Simulation summary

MgAl6As4Se4 (I-42m, no. 121), Be substituting for Al (BeAl) by r2SCAN+rVV10, against HSE06's band edges -> dopant acceptor level above the valence-band top 0.51 eV, defect's deepest level, from the nearer band edge 0.51 eV
MgZnGeSeBrCl3 (P3m1, no. 156), S substituting for Cl (SCl) by r2SCAN+rVV10, against HSE06's band edges -> dopant acceptor level above the valence-band top 0.32 eV, defect's deepest level, from the nearer band edge 0.32 eV
B5As3S3 (Pna21, no. 33), Ge substituting for As (GeAs) by r2SCAN+rVV10, against HSE06's band edges -> dopant acceptor level above the valence-band top 0.45 eV, defect's deepest level, from the nearer band edge 0.45 eV
La3Bi5O8I4Br4 (Cmm2, no. 35), Pb substituting for Bi (PbBi) by r2SCAN+rVV10, against HSE06's band edges -> dopant acceptor level above the valence-band top 0.19 eV, defect's deepest level, from the nearer band edge 0.19 eV
Ba2GaNbO6 (Fm-3m, no. 225), K substituting for Ba (KBa) by r2SCAN, against HSE06's band edges -> dopant acceptor level above the valence-band top 0.51 eV, defect's deepest level, from the nearer band edge 0.51 eV
MgCdZn2S4 (P-4m2, no. 115), P substituting for S (PS) by r2SCAN, against HSE06's band edges -> dopant acceptor level above the valence-band top 1.35 eV, defect's deepest level, from the nearer band edge 1.35 eV
MgPdO3 (R-3, no. 148), Li substituting for Mg (LiMg) by r2SCAN+rVV10, against HSE06's band edges -> dopant acceptor level above the valence-band top 0.54 eV, defect's deepest level, from the nearer band edge 0.54 eV
BaCdTe2 (I4/mcm, no. 140), Sb substituting for Te (SbTe) by r2SCAN+rVV10, against HSE06's band edges -> dopant acceptor level above the valence-band top 0.71 eV, defect's deepest level, from the nearer band edge 0.71 eV
In3RhO6 (Ia-3, no. 206), Cd substituting for In (CdIn) by r2SCAN, against HSE06's band edges -> dopant acceptor level above the valence-band top 0.69 eV, defect's deepest level, from the nearer band edge 0.69 eV
TlCu2TaS4 (Ama2, no. 40), Hf substituting for Ta (HfTa) by r2SCAN, against HSE06's band edges -> dopant acceptor level above the valence-band top 0.34 eV, defect's deepest level, from the nearer band edge 0.34 eV
Li2Ag4Be3Ge3S12 (Pc, no. 7), Ga substituting for Ge (GaGe) by r2SCAN, against HSE06's band edges -> dopant acceptor level above the valence-band top 0.47 eV, defect's deepest level, from the nearer band edge 0.47 eV
K2PbSnI2Cl4 (P21/c, no. 14), S substituting for Cl (SCl) by r2SCAN+rVV10, against HSE06's band edges -> dopant acceptor level above the valence-band top 0.42 eV, defect's deepest level, from the nearer band edge 0.42 eV
Cu2CdSiS4 (Pc, no. 7), P substituting for S (PS) by r2SCAN, against HSE06's band edges -> dopant acceptor level above the valence-band top 1.13 eV, defect's deepest level, from the nearer band edge 1.13 eV
Ca3SnSe4 (P2/c, no. 13), As substituting for Se (AsSe) by r2SCAN, against HSE06's band edges -> dopant acceptor level above the valence-band top 0.60 eV, defect's deepest level, from the nearer band edge 0.60 eV
La2SnO5 (Pnma, no. 62), Ca substituting for La (CaLa) by r2SCAN, against HSE06's band edges -> dopant acceptor level above the valence-band top 1.27 eV, defect's deepest level, from the nearer band edge 1.27 eV
RbCaAgSnO4 (P21/m, no. 11), Na substituting for Ca (NaCa) by r2SCAN, against HSE06's band edges -> dopant acceptor level above the valence-band top 0.57 eV, defect's deepest level, from the nearer band edge 0.57 eV